DFT results

tetragonal BaScTe2F [P4/mmm] by r2SCAN -> r2SCAN band gap before spin-orbit correction 0.48 eV
K2Ag2TiS4 [P42/mcm] by r2SCAN -> r2SCAN band gap before spin-orbit correction 1.69 eV
hexagonal rubidium lithium chromium oxide (RbLiCrO4) [P63] by r2SCAN -> r2SCAN band gap before spin-orbit correction 3.27 eV
monoclinic potassium sodium silver bromide (KNaAgBr3) [P21/m] by r2SCAN -> r2SCAN band gap before spin-orbit correction 2.80 eV
LiScGa2Cl6 [P21/c] by r2SCAN -> r2SCAN band gap before spin-orbit correction 3.18 eV
monoclinic BaSrSiSe4 [P21/m] by r2SCAN -> r2SCAN band gap before spin-orbit correction 2.73 eV
rhombohedral gallium telluride [R-3m] by r2SCAN -> r2SCAN band gap before spin-orbit correction 0.44 eV [lab value: GaTe (C2/m): band gap = 1.69 eV (298 K)]
C8F8 [I41/a] by r2SCAN -> r2SCAN band gap before spin-orbit correction 4.67 eV [lab value: C8F8 (fluorographene): optical gap = 3.8 eV (298 K, sheets dispersed in acetone, band-to-band emission peak, photoluminescence)]
tetragonal lithium silver oxide (Li3AgO3) [P42/mnm] by r2SCAN -> r2SCAN band gap before spin-orbit correction 1.66 eV
triclinic ordered Ga1.75Al0.25O3 [P-1] by r2SCAN -> r2SCAN band gap before spin-orbit correction 3.23 eV
monoclinic cesium potassium aluminum oxide (CsK2AlO3) [C2/m] by r2SCAN -> r2SCAN band gap before spin-orbit correction 3.61 eV
pyrite iron disulfide [Pa-3] by r2SCAN -> r2SCAN band gap before spin-orbit correction 0.91 eV
monoclinic BaY2Si3O10 [P21/m] by r2SCAN -> r2SCAN band gap before spin-orbit correction 5.63 eV
monoclinic SrZrSi2O7 [P21/c] by r2SCAN -> r2SCAN band gap before spin-orbit correction 5.53 eV
C22H16O [P-1] by r2SCAN -> r2SCAN band gap before spin-orbit correction 2.11 eV
orthorhombic lithium lanthanum gold oxide (LiLa4AuO8) [Cmmm] by r2SCAN -> r2SCAN band gap before spin-orbit correction 2.11 eV